With a mean-field microkinetic model on rev-vdW-DF2 (worse than guessing on published processes), we obtain for AB-type thermal ALD of Rh on Rh(100) (A = Rh(EtCp)(chd), B = H₂O) (doses: 10 Pa for 2 s then 100 Pa for 10 s, with 5 s purges, chd: 1,3-cyclohexadiene) (remark: this model missed its lab check; the model has no sink for the precursor's carbon, so any that stays limits growth; saturation is unsure, as dense layers rebuild the surface; self-limited growth) a net growth per cycle of rhodium at a deposition temperature of 300 °C of 2.5 atoms/nm² and a net growth per cycle of rhodium at a deposition temperature of 400 °C of 2.0 atoms/nm².